r2SCAN+rVV10 with HSE06 band edges gives hexagonal BN (0001) on orthorhombic YF₃ (010) a valence-band edge of BN above that of YF₃ of 3.90 eV and a conduction-band edge of BN above that of YF₃ of -0.901 eV. r2SCAN+rVV10 with HSE06 band edges predicts that cubic AlP (110) on orthorhombic SrH₂ (100) has a valence-band edge of AlP above that of SrH₂ of 0.897 eV and a conduction-band edge of AlP above that of SrH₂ of -1.05 eV. r2SCAN+rVV10 with HSE06 band edges predicts that Fm-3m CaS(100) on I4/mcm AgAuF4(100) has a valence-band edge of CaS above that of AgAuF₄ of 1.39 eV and a conduction-band edge of CaS above that of AgAuF₄ of 2.48 eV. r2SCAN+rVV10 with HSE06 band edges gives cubic InP (111)B on trigonal SrZn₂P₂ (0001) a valence-band edge of InP above that of SrZn₂P₂ of -0.347 eV and a conduction-band edge of InP above that of SrZn₂P₂ of -0.411 eV. r2SCAN+rVV10 with HSE06 band edges gives tetragonal AlGaAs₂ (100) [zincblende (110)] on monoclinic Ba₃As₁₄ (010) a valence-band edge of AlGaAs₂ above that of Ba₃As₁₄ of 0.000666 eV and a conduction-band edge of AlGaAs₂ above that of Ba₃As₁₄ of -0.00768 eV. r2SCAN+rVV10 with HSE06 band edges gives rhombohedral BaSiF₆ (10-10) on monoclinic Nb₂O₅ (111) a valence-band edge of BaSiF₆ above that of Nb₂O₅ of -2.80 eV and a conduction-band edge of BaSiF₆ above that of Nb₂O₅ of 3.41 eV. r2SCAN+rVV10 with HSE06 band edges predicts that cubic Si (110) on monoclinic Ba₂TiO₄ (10-1) has a valence-band edge of Si above that of Ba₂TiO₄ of 3.57 eV and a conduction-band edge of Si above that of Ba₂TiO₄ of -1.08 eV. r2SCAN+rVV10 with HSE06 band edges predicts that cubic CaF₂ (110) on orthorhombic K₂SO₄ (001) has a valence-band edge of CaF₂ above that of K₂SO₄ of -1.98 eV and a conduction-band edge of CaF₂ above that of K₂SO₄ of -0.0669 eV. r2SCAN+rVV10 with HSE06 band edges gives cubic LiF (100) on cubic ZnS (100), coincidence cell 2 a valence-band edge of LiF above that of ZnS of -4.10 eV and a conduction-band edge of LiF above that of ZnS of 4.35 eV. r2SCAN+rVV10 with HSE06 band edges predicts that cubic MgO (100) on tetragonal LaCuOSe (100) has a valence-band edge of MgO above that of LaCuOSe of -2.22 eV and a conduction-band edge of MgO above that of LaCuOSe of 1.85 eV. r2SCAN+rVV10 with HSE06 band edges gives cubic LiBr (100) on cubic KMgH₃ (110), coincidence cell 2 a valence-band edge of LiBr above that of KMgH₃ of -0.636 eV and a conduction-band edge of LiBr above that of KMgH₃ of 1.88 eV. r2SCAN+rVV10 with HSE06 band edges predicts that cubic K₂Te (111) on trigonal Ba₅Nb₄O₁₅ (0001) has a valence-band edge of K₂Te above that of Ba₅Nb₄O₁₅ of 2.74 eV and a conduction-band edge of K₂Te above that of Ba₅Nb₄O₁₅ of 1.43 eV.